Computed values

| Compound | System | Method | Remark | Solution energy (taking up bixbyite Y2O3 and H2O and giving off monoclinic HfO2) [eV per Y] |
|---|---|---|---|---|
| a free-standing (001) film of 6 cation layers cut from polar orthorhombic (Pca21) HfO2 | polar axis c, 1×2 cell, with 2 × (OH⁻ added on the positive face and H⁺ added on the negative face), doped with 1 Y for Hf and 1 interstitial H per 52 Å² cell, dopants in the middle layers | PBEsol on r²SCAN+rVV10 geometries | not checked against measurements; includes a lasting rearrangement of the host | -0.036 |